HSE06 predicts that the complex formed by a Hf substitutional on Al and a N substitutional on O in theta-alumina (charge -1, spin 1/2, on the Al site with 6 O at a mean 1.93 Å and the O site with 4 Al at a mean 1.93 Å, about Cs symmetry, nucleus: Al with 6 O at 1.83 to 2.02 Å, 4.44 Å from the atom with the most spin) has an aluminum-27 nuclear quadrupole coupling eQV_zz/h of -5.12 MHz, a η of 0.89, a spin-up minus spin-down electron count in the atom's Voronoi cell of 0.008 electrons, a s contribution to the site's PAW-sphere spin magnetisation of 0.004 electrons, a p-projected spin magnetization within the atom's PAW sphere of 0.003 electrons and a d contribution to the site's PAW-sphere spin magnetisation of 0.001 electrons.
DD-PBE0 on HSE06 geometries gives Ge on Al's site next to a vacancy of Al in wurtzite AlN [P63mc] (charge -1, spin 1/2, about Cs symmetry, nucleus: Al with 4 N at 1.87 to 1.93 Å, 1.87 Å from the atom with the most spin, mean of 2 alike) an aluminum-27 nuclear quadrupole coupling eQV_zz/h of 6.70 MHz and a spin-up minus spin-down electron count in the atom's Voronoi cell of -0.002 electrons.